Computed values

crystal; symmetry; system; method; remark; result
B19 MoRh; Pmma, #51; (111) top surface, current along [1-10], single crystal with fully diffuse surfaces; PBEsol + a Boltzmann size-effect model; "not checked against measurements; its bulk resistivity comes from a calculation that missed its lab check; the lattice has imaginary phonons at 295 K in one or more functionals"; "film resistivity ρ at t = 5 nm, T = 295 K 18.2 uOhm cm; film resistivity ρ at t = 10 nm, T = 295 K 14.5 uOhm cm; film resistivity ρ at t = 20 nm, T = 295 K 12.6 uOhm cm"
ScNi2Si2; I4/mmm; (111) top surface, current along [1-10], single crystal with fully diffuse surfaces; r2SCAN + a Boltzmann size-effect model; "not checked against measurements; its bulk resistivity comes from a calculation that missed its lab check"; "film resistivity ρ at t = 5 nm, T = 295 K 29.7 uOhm cm; film resistivity ρ at t = 10 nm, T = 295 K 25.3 uOhm cm; film resistivity ρ at t = 20 nm, T = 295 K 22.9 uOhm cm"
L12 NbRu3; Pm-3m; averaged over orientations, single crystal with fully diffuse surfaces; RPBE + a Boltzmann size-effect model; "not checked against measurements; its bulk resistivity comes from a calculation that missed its lab check"; "film resistivity ρ at t = 5 nm, T = 295 K 19.3 uOhm cm; film resistivity ρ at t = 10 nm, T = 295 K 16.6 uOhm cm; film resistivity ρ at t = 20 nm, T = 295 K 15.2 uOhm cm; film resistivity ρ at t = 50 nm, T = 295 K 14.4 uOhm cm"
Heusler Ag2InLi; -; averaged over orientations, single crystal with fully diffuse surfaces; r2SCAN + SOC + a Boltzmann size-effect model; "not checked against measurements; its bulk resistivity comes from a calculation that missed its lab check"; "film resistivity ρ at t = 5 nm, T = 295 K 16.3 uOhm cm; film resistivity ρ at t = 10 nm, T = 295 K 12.1 uOhm cm; film resistivity ρ at t = 20 nm, T = 295 K 9.74 uOhm cm; film resistivity ρ at t = 50 nm, T = 295 K 8.33 uOhm cm"
Cd2Lu; P6/mmm, #191; (10-11) top surface, current in that plane and perpendicular to [-12-10], single crystal with fully diffuse surfaces; PBEsol + a Boltzmann size-effect model; "not checked against measurements; its bulk resistivity comes from a calculation that missed its lab check; the phonons aren't converged; the lattice has imaginary phonons at 295 K in one or more functionals"; "film resistivity ρ at t = 5 nm, T = 295 K 30.8 uOhm cm; film resistivity ρ at t = 10 nm, T = 295 K 23.1 uOhm cm; film resistivity ρ at t = 20 nm, T = 295 K 19.3 uOhm cm"
B2 GaRu; -; (110) top surface, current in that plane and perpendicular to [001], single crystal with fully diffuse surfaces; r2SCAN + a Boltzmann size-effect model; "not checked against measurements; its bulk resistivity comes from a calculation that missed its lab check"; "film resistivity ρ at t = 5 nm, T = 295 K 17.3 uOhm cm; film resistivity ρ at t = 10 nm, T = 295 K 13.7 uOhm cm; film resistivity ρ at t = 20 nm, T = 295 K 11.9 uOhm cm"
Al2CuMg; Cmcm; averaged over orientations, single crystal with fully diffuse surfaces; PBEsol + a Boltzmann size-effect model; "not checked against measurements; its bulk resistivity comes from a calculation that missed its lab check"; "film resistivity ρ at t = 5 nm, T = 295 K 17.5 uOhm cm; film resistivity ρ at t = 10 nm, T = 295 K 12.1 uOhm cm; film resistivity ρ at t = 20 nm, T = 295 K 9.12 uOhm cm; film resistivity ρ at t = 50 nm, T = 295 K 7.17 uOhm cm"
D022 Al3Hf; -; (101) top surface, current along [010], single crystal with fully diffuse surfaces, D022 structure; r2SCAN + a Boltzmann size-effect model; "not checked against measurements; its bulk resistivity comes from a calculation that missed its lab check"; "film resistivity ρ at t = 5 nm, T = 295 K 28.6 uOhm cm; film resistivity ρ at t = 10 nm, T = 295 K 19.4 uOhm cm; film resistivity ρ at t = 20 nm, T = 295 K 14.2 uOhm cm"